Simulation summary

Calculations on WFe3Pt12 (space group P4/mmm) with r2SCAN meta-GGA yield an electronic DOS at the Fermi energy of 0.63 per eV per atom.